Simulation summary

LAK on r2SCAN geometries run on amorphous 2:1:1 indium-gallium-zinc oxide, Ga atom (bonded to 4 O; 3.71 Å from the defect) at an O vacancy (charge 0; the missing O was bonded to 2 In and 1 Ga; nearest metals Ga at 1.6 Å, In at 1.9 Å, In at 2.6 Å, Zn at 2.7 Å and Zn at 2.9 Å) (remark: such values missed their lab check; a learned potential made the glass) finished: quadrupole coupling C_Q of ⁷¹Ga = -19.6 MHz
r²SCAN run on amorphous Ga-Zn-O with Ga:Zn = 2:1, Ga atom (bonded to 4 O; 3.49 Å from the defect) at interstitial H (charge -1; as H on metal; nearest metals Zn at 1.7 Å, Zn at 1.8 Å, Zn at 1.9 Å, Ga at 3.1 Å and Ga at 3.5 Å) (remark: such values missed their lab check; a learned potential made the glass; usually not the lowest form at this charge; includes a lasting rearrangement of the glass) finished: quadrupole coupling C_Q of ⁷¹Ga = 12.4 MHz, field-gradient asymmetry η = 0.79
r²SCAN run on amorphous Ga-Zn-O with Ga:Zn = 5:1, Ga atom (bonded to 5 O; 2.88 Å from the defect) at an O vacancy holding two H (charge 0; as two H on metals; the missing O was bonded to 2 Ga and 2 Zn; nearest metals Zn at 1.8 Å, Ga at 2.0 Å, Ga at 2.1 Å, Zn at 2.3 Å and Ga at 3.3 Å) (remark: such values missed their lab check; a learned potential made the glass) finished: quadrupole coupling C_Q of ⁷¹Ga = -20.8 MHz, field-gradient asymmetry η = 0.52
HSE06 on r2SCAN geometries run on amorphous In-Ga-O with In:Ga = 1:5, Ga atom (neighbours O at 1.87, 1.92, 1.98 and 2.00 Å; H at 1.68 Å; nearest metal Ga at 2.95 Å; 1.68 Å from the defect) at an O vacancy holding two H (charge 0; as two H on metals; the missing O was bonded to 1 In and 3 Ga; nearest metals Ga at 2.1 Å, Ga at 2.1 Å, In at 2.3 Å, Ga at 2.8 Å and In at 3.5 Å) (remark: such values missed their lab check; a learned potential made the glass) finished: quadrupole coupling C_Q of ⁷¹Ga = 14.0 MHz, field-gradient asymmetry η = 0.48
HSE06 on r2SCAN geometries run on amorphous 2:3:1 indium-gallium-zinc oxide, Ga atom (bonded to 4 O; 3.03 Å from the defect) at interstitial H (charge +1; as a hydroxyl; nearest metals Ga at 2.6 Å, In at 2.6 Å, Ga at 2.7 Å, In at 2.8 Å and In at 3.0 Å) (remark: such values missed their lab check; a learned potential made the glass) finished: quadrupole coupling C_Q of ⁷¹Ga = 12.7 MHz
r²SCAN run on amorphous Ga-Zn oxide (Ga:Zn = 1:1), Ga atom (bonded to 5 O at 1.87 to 2.09 Å), defect-free, quenched sample 2 (remark: such values missed their lab check; a learned potential made the glass) finished: quadrupole coupling C_Q of ⁷¹Ga = -24.0 MHz, field-gradient asymmetry η = 0.21
LAK on r2SCAN geometries run on amorphous In-Ga oxide (In:Ga = 1:2), Ga atom (bonded to 5 O; 3.71 Å from the defect) at an O vacancy (charge 0; the missing O was bonded to 2 In and 1 Ga; nearest metals Ga at 1.6 Å, In at 1.9 Å, In at 2.4 Å, Ga at 3.0 Å and Ga at 3.4 Å) (remark: such values missed their lab check; a learned potential made the glass) finished: quadrupole coupling C_Q of ⁷¹Ga = 26.7 MHz
r²SCAN run on amorphous In-Ga-Zn oxide (In:Ga:Zn = 1:1:4), Ga atom (bonded to 4 O; 3.04 Å from the defect) at interstitial H (charge -1; as a hydroxyl; nearest metals Zn at 2.5 Å, In at 2.5 Å, Zn at 2.6 Å, Zn at 2.6 Å and In at 2.7 Å) (remark: such values missed their lab check; a learned potential made the glass; it may ionize in a larger cell; metals trap two of the electrons, and in HSE06 such forms are almost never as stable as charge +1; includes a lasting rearrangement of the glass) finished: quadrupole coupling C_Q of ⁷¹Ga = 13.6 MHz, field-gradient asymmetry η = 0.58